Calculated properties

According to r2SCAN meta-GGA, manganese gallium nitride (Pm3̄m) (-0.8% biaxial strain in the (001) plane) has an electronic density of states near the Fermi level (within about 0.2 eV) of 0.742 states/eV per atom, a near-E_F spin polarization of -33.69 % and a maximum site-projected spin moment of 2.832 Bohr magnetons. Experimentally, unstrained Mn3GaN (cubic, Pm-3m) has an ordered moment of 2.34 μB (for Mn, 4.2 K).
At the DFT (PBEsol) level, Nb₂NiRuSi₂ (R3̄m) (remark: doubtful) shows an electronic density of states near the Fermi level (within about 0.2 eV) of 0.303 states/eV per atom.
According to DFT (PBE), LaO₆Ti₂Y (P4/mmm) (on the lattice of LaYAl2O6) has an electronic density of states near the Fermi level (within about 0.2 eV) of 0.352 states/eV per atom.
At the DFT (PBE) level, B20 nickel monosilicide (P2₁3) (+2.4% uniaxial strain along [111]) shows an electronic density of states near the Fermi level (within about 0.2 eV) of 0.351 states/eV per atom.
At the DFT-LDA level, a 2D slab of Ga₂Se₂Te shows an electronic density of states near the Fermi level (within about 0.2 eV) of 0.271 states/eV per atom.
According to DFT (PBE), NbScSi₂ (Pmc2₁) (-1.5% biaxial strain in the (001) plane, other dimensions held) has an electronic density of states near the Fermi level (within about 0.2 eV) of 0.258 states/eV per atom, a total energy per atom referenced to zero strain of 8.609 meV atom⁻¹ and a mean in-plane stress σ_∥ (positive = tensile) of -5.585 GPa.
At the DFT (PBEsol) level, titanium monosilicide (Cmmm) (+3% biaxial strain in the (001) plane, other dimensions held) shows an electronic density of states near the Fermi level (within about 0.2 eV) of 0.590 states/eV per atom, a total energy per atom referenced to zero strain of 22.84 meV atom⁻¹ and a mean in-plane stress σ_∥ (positive = tensile) of 7.833 GPa.
According to r2SCAN meta-GGA, Ca2BiTaO6 (P4/mmm) has an electronic density of states near the Fermi level (within about 0.2 eV) of 0.112 states/eV per atom.
At the r2SCAN meta-GGA level, GeNiSi (F4̄3m) shows an electronic density of states near the Fermi level (within about 0.2 eV) of 0.303 states/eV per atom and an average Fermi velocity of 7.781 10⁵ m/s.
At the PBE+D3(BJ) level, S₂Se₂VW (P3m1) (on the lattice of TaWS2Se2) shows an electronic density of states near the Fermi level (within about 0.2 eV) of 0.250 states/eV per atom, a near-E_F spin polarization of -56.26 % and a maximum site-projected spin moment of 0.810 Bohr magnetons.
According to r2SCAN meta-GGA, Se₄TaW (P6̄m2) (+0.5% biaxial strain in the (0001) plane) has an electronic density of states near the Fermi level (within about 0.2 eV) of 0.411 states/eV per atom.
According to DFT-LDA, Ca₂MnO₆Zn (P4/mmm) has an electronic density of states near the Fermi level (within about 0.2 eV) of 0.752 states/eV per atom, a near-E_F spin polarization of 63.84 % and a maximum site-projected spin moment of 1.484 Bohr magnetons.
According to DFT-LDA, GeMn₅NiSn (Amm2) has an electronic density of states near the Fermi level (within about 0.2 eV) of 0.960 states/eV per atom, a near-E_F spin polarization of 20.45 % and a maximum site-projected spin moment of 1.834 Bohr magnetons.
According to SCAN, CrN₂W (P6̄m2) (remark: not the ground state) has an electronic density of states near the Fermi level (within about 0.2 eV) of 0.619 states/eV per atom, an average Fermi velocity of 2.415 10⁵ m/s, a near-E_F spin polarization of 74.96 % and a maximum site-projected spin moment of 1.831 Bohr magnetons.
At the r2SCAN meta-GGA level, Ge5SiC2 (R3m) (-2% biaxial strain in the (0001) plane) shows an electronic density of states near the Fermi level (within about 0.2 eV) of 0.129 states/eV per atom.
According to WC, gold (Fm3̄m) has an electronic density of states near the Fermi level (within about 0.2 eV) of 0.283 states/eV per atom and an average Fermi velocity of 13.39 10⁵ m/s.
At the AM05 level, titanium(II) oxide (Pm3̄m) shows an electronic density of states near the Fermi level (within about 0.2 eV) of 0.832 states/eV per atom, a G_VRH of 58.16 GPa, a Young's modulus (Voigt–Reuss–Hill average) of 160.6 GPa, an elastic tensor component C11 of 321.8 GPa, an elastic tensor component C12 of 175.3 GPa and an elastic tensor component C44 of 49.83 GPa.
At the DFT (PBEsol) level, RhCo4Ni (P3m1) (+2.25% uniaxial strain along [1-100]) shows an electronic density of states near the Fermi level (within about 0.2 eV) of 1.269 states/eV per atom, a near-E_F spin polarization of -47.56 %, a maximum site-projected spin moment of 1.725 Bohr magnetons, a total energy per atom referenced to zero strain of 5.129 meV atom⁻¹ and a stress along the uniaxial loading direction (positive for tension) of 6.665 GPa.
At the DFT (PBEsol) level, C₂Co₃Fe₃Zn₂ (P4mm) (-2% biaxial strain in the (001) plane) shows an electronic density of states near the Fermi level (within about 0.2 eV) of 0.708 states/eV per atom, a near-E_F spin polarization of -67.08 %, a maximum site-projected spin moment of 1.445 Bohr magnetons, a total energy per atom referenced to zero strain of 14.54 meV atom⁻¹ and a mean in-plane stress σ_∥ (positive = tensile) of -12.12 GPa.
At the r²SCAN+rVV10 level, CoNiRuSi₆ (P3m1) (+1.5% biaxial strain in the (0001) plane) shows an electronic density of states near the Fermi level (within about 0.2 eV) of 0.298 states/eV per atom.
At the DFT (PBEsol) level, δ-tantalum(III) nitride (Fm3̄m) shows an electronic density of states near the Fermi level (within about 0.2 eV) of 0.406 states/eV per atom and an average Fermi velocity of 9.734 10⁵ m/s.
At the DFT (PBEsol) level, Al₂Ni₃Pd₃ (R3m) (at 20 GPa) shows an electronic density of states near the Fermi level (within about 0.2 eV) of 0.531 states/eV per atom.
According to DFT (PBEsol), Ge₂MnZn₂ (Imm2) has an electronic density of states near the Fermi level (within about 0.2 eV) of 0.444 states/eV per atom, a near-E_F spin polarization of -22.56 % and a maximum site-projected spin moment of 3.090 Bohr magnetons.
According to DFT (PBEsol), Ag₃Cu₂NiSn₂ (R3m) has an electronic density of states near the Fermi level (within about 0.2 eV) of 0.366 states/eV per atom.